1. krypton (Kr) (space group R-3m, no. 166), pressurized to 8 GPa: rev-vdW-DF2 enthalpy difference with respect to fcc -0.15 meV atom⁻¹